LAK on r2SCAN geometries run on amorphous In-Ga oxide (In:Ga = 2:1), Ga atom (bonded to 4 O; 4.00 Å from the defect) at an O vacancy holding two H (charge +2; as one H on metal and a hydroxyl; the missing O was bonded to 3 In and 1 Ga; nearest metals In at 2.1 Å, Ga at 2.1 Å, In at 2.4 Å, In at 2.6 Å and In at 3.3 Å) (remark: such values missed their lab check; a learned potential made the glass) finished: gallium-71 quadrupolar coupling C_Q = 8.8 MHz
LAK on r2SCAN geometries run on amorphous InGaZnO_x (In/Ga/Zn molar ratio 3/1/1), Ga atom (bonded to 4 O; 3.86 Å from the defect) at an O vacancy holding one H (charge -1; as H on metal; the missing O was bonded to 3 In and 1 Ga; nearest metals Ga at 1.4 Å, In at 2.0 Å, In at 2.5 Å, In at 3.6 Å and Ga at 3.9 Å) (remark: such values missed their lab check; a learned potential made the glass; metals trap two of the electrons, and in HSE06 such forms are almost never as stable as charge +1) finished: gallium-71 quadrupolar coupling C_Q = 9.3 MHz
LAK on r2SCAN geometries run on amorphous InGaZnO4, Ga atom (bonded to 4 O; 3.60 Å from the defect) at an O vacancy (charge +2; the missing O was bonded to 1 Ga and 2 Zn; nearest metals Zn at 2.6 Å, Zn at 2.8 Å, Zn at 2.9 Å, Ga at 2.9 Å and Ga at 3.5 Å) (remark: such values missed their lab check; a learned potential made the glass; the sign means little, as η is near 1) finished: gallium-71 quadrupolar coupling C_Q = 19.7 MHz
LAK on r2SCAN geometries run on amorphous InGaZnO_x (In/Ga/Zn molar ratio 2/1/1), Ga atom (bonded to 5 O at 1.83 to 2.23 Å), defect-free, quenched sample 3 (remark: such values missed their lab check; a learned potential made the glass) finished: gallium-71 quadrupolar coupling C_Q = 14.1 MHz
LAK on r2SCAN geometries run on glassy Ga2O3, Ga atom (with a share of the trapped electrons; neighbours O at 1.89, 1.92 and 2.08 Å; nearest metal Ga at 2.54 Å; 1.28 Å from the defect) at an O vacancy holding one H (charge -1; as H on metal; the missing O was bonded to 3 Ga; nearest metals Ga at 1.3 Å, Ga at 1.6 Å, Ga at 2.6 Å, Ga at 3.5 Å and Ga at 3.5 Å) (remark: such values missed their lab check; a learned potential made the glass; metals trap two of the electrons, and in HSE06 such forms are almost never as stable as charge +1) finished: gallium-71 quadrupolar coupling C_Q = -34.7 MHz, asymmetry parameter η of the electric field gradient tensor = 0.73
r2SCAN meta-GGA run on gallium zinc oxide (amorphous, 1 Ga per 1 Zn), Ga atom (bonded to 4 O; 3.01 Å from the defect) at an O vacancy holding two H (charge 0; as two H on metals; the missing O was bonded to 2 Ga and 1 Zn; nearest metals Ga at 1.8 Å, Zn at 1.9 Å, Ga at 2.2 Å, Zn at 3.2 Å and Ga at 3.2 Å) (remark: such values missed their lab check; a learned potential made the glass) finished: gallium-71 quadrupolar coupling C_Q = 15.0 MHz, asymmetry parameter η of the electric field gradient tensor = 0.88
HSE06 on r2SCAN geometries run on amorphous In-Ga oxide (In:Ga = 1:1), Ga atom (bonded to 4 O; 3.57 Å from the defect) at interstitial H (charge +1; as a hydroxyl; nearest metals Ga at 2.5 Å, Ga at 2.7 Å, In at 2.7 Å, In at 2.7 Å and Ga at 2.8 Å) (remark: such values missed their lab check; a learned potential made the glass) finished: gallium-71 quadrupolar coupling C_Q = 16.0 MHz
HSE06 on r2SCAN geometries run on gallium zinc oxide (amorphous, 2 Ga per 1 Zn), Ga atom (bonded to 4 O; 3.86 Å from the defect) at an O vacancy holding two H (charge 0; as two H on metals; the missing O was bonded to 3 Ga; nearest metals Ga at 1.9 Å, Ga at 2.0 Å, Ga at 2.4 Å, Ga at 3.3 Å and Ga at 3.4 Å) (remark: such values missed their lab check; a learned potential made the glass) finished: gallium-71 quadrupolar coupling C_Q = -29.0 MHz
LAK on r2SCAN geometries run on amorphous In-Ga-Zn oxide (In:Ga:Zn = 1:1:2), Ga atom (bonded to 5 O at 1.83 to 2.25 Å), defect-free, quenched sample 3 (remark: such values missed their lab check; a learned potential made the glass) finished: gallium-71 quadrupolar coupling C_Q = 26.7 MHz
LAK on r2SCAN geometries run on amorphous InGaZnO_x (In/Ga/Zn molar ratio 1/3/2), Ga atom (bonded to 4 O; 2.98 Å from the defect) at interstitial H (charge -1; as a hydroxyl; nearest metals Ga at 2.3 Å, Zn at 2.5 Å, Ga at 2.8 Å, Zn at 2.8 Å and Ga at 2.9 Å) (remark: such values missed their lab check; a learned potential made the glass; metals trap two of the electrons, and in HSE06 such forms are almost never as stable as charge +1) finished: gallium-71 quadrupolar coupling C_Q = 19.1 MHz
LAK on r2SCAN geometries run on amorphous In-Ga-Zn oxide (In:Ga:Zn = 2:1:3), Ga atom (bonded to 4 O at 1.85 to 1.86 Å), defect-free, quenched sample 1 (remark: such values missed their lab check; a learned potential made the glass) finished: gallium-71 quadrupolar coupling C_Q = -5.5 MHz
HSE06 on r2SCAN geometries run on gallium zinc oxide (amorphous, 5 Ga per 1 Zn), Ga atom (bonded to 5 O; 3.46 Å from the defect) at interstitial H (charge -1; as a hydroxyl; nearest metals Ga at 2.3 Å, Zn at 2.8 Å, Ga at 3.0 Å, Ga at 3.1 Å and Ga at 3.1 Å) (remark: such values missed their lab check; a learned potential made the glass; metals trap two of the electrons, and in HSE06 such forms are almost never as stable as charge +1) finished: gallium-71 quadrupolar coupling C_Q = 13.4 MHz